Calculated properties

Calculations on a neutral indium monovacancy (V_In) (site 1 of 3) in PdIn6 [P4/mmm] (28-atom cell, Pd-rich) with HSE06 (remark: doubtful: it includes the strain energy of another functional's geometry) yield a formation energy of 0.00 eV.
With r²SCAN+rVV10, we obtain for La2CuNiRu2Ge4 [C222] an E_form of -0.62 eV atom⁻¹.
With SCAN, we obtain for CoPd2Se4 [C2/m] a calculated energy band gap of 0.00 eV.
With PBEsol, we obtain for a slab model of the (110) surface of Ru2Co2NiSi10 (about 9 Å thick (on the ordered crystal's own axes)) an a-axis length of 6.636 Å, a lattice parameter b of 6.795 Å, a mean distance to the closest neighbouring atom of 2.288 Å and a distance between the outermost atomic planes of 8.585 Å.
With EAM (force field), we obtain for Pd4Au5 [Immm] a Voigt–Reuss–Hill shear modulus of 35.69 GPa, a Young's modulus E in the Hill approximation of 100.3 GPa, a ν_VRH of 0.405, a vL (polycrystal) of 3.704 km s⁻¹, an isotropic aggregate VS of 1.480 km s⁻¹ and a Debye temperature from elastic constants of 198.2 K.
Calculations on NaBa4Ta3O12 [Im-3m] with MACE-MPA-0 (machine-learned potential) yield a cell volume per atom of 14.7 Å3/atom.
With r2SCAN, we obtain for the Mg3Y3PtSi2 (10-10) surface [P-62m] (12.4 Å film) a mean distance to the closest neighbouring atom of 2.807 Å, a film thickness (nucleus to nucleus) of 11.18 Å and a shortest interatomic distance of 2.691 Å.
Calculations on Zr3Ru2NiGa3 [P-62m] with r2SCAN yield an E_form of -0.67 eV atom⁻¹.
Calculations on neutral antisite lead on the zirconium sublattice (Pb_Zr) (17-fold site) in Zr5Pb3O [P63/mcm] (36-atom cell, from the pure elements) with HSE06 (remark: doubtful: it includes the strain energy of another functional's geometry) yield a formation energy of 2.18 eV.
Calculations on Ta11Nb [Cmmm] with SevenNet-l3i5 (machine-learned potential) yield a lowest ω_opt(Γ) (< 0 if imaginary) of 67.16 cm^-1.
Calculations on HfAgCu [P4/mmm] with PBEsol yield a cell volume per atom of 16.3 Å3/atom.
Calculations on the Ca2AsH (100) surface [P4/nmm] (4.4 Å film) with GW (G0W0 from r²SCAN) yield a calculated minimum direct energy gap of 3.902 eV.
With PBEsol, we obtain for a tantalum atom occupying a scandium lattice site (Ta_Sc) in Mg2ScPd [Cmcm] (1 in 6) a DOS within ~0.4 eV of EF of 0.674 states/eV per atom.
With HSE06+D3(BJ), we obtain for a neutral selenium monovacancy (V_Se) (site 1 of 4) in InGa3Se4 [Pmm2] (32-atom cell, from the pure elements) (remark: doubtful: it includes the strain energy of another functional's geometry) a formation energy of 3.67 eV.
Calculations on ScHfRuCo [F-43m] with PBEsol yield a stiffness matrix element C44 of 69.06 GPa, a ν_VRH of 0.304, a vL (polycrystal) of 5.186 km s⁻¹, an isotropic aggregate VS of 2.750 km s⁻¹ and a Debye temperature from elastic constants of 366.7 K.
With r²SCAN+rVV10, we obtain for a neutral H interstitial in TiMo8 [I4/mmm] (27-atom cell) a DOS within ~0.4 eV of EF of 0.518 states/eV per atom.